HISS gives a vacancy of O next to interstitial H in monoclinic HfO2 (space group P21/c) (on the O site with 3 Hf neighbours at a mean 2.08 Å, net spin 1 μB at charge +2 and 0 μB at charge +1, in a metastable form at charge +1) (remark: one charge is never the lowest (negative U); the pair isn't bound at some charges) a mass-weighted displacement ΔQ between the charge states (+2/+1) of 3.37 amu^½ Å and a largest displacement of an atom between the charge states (+2/+1) of 0.16 Å.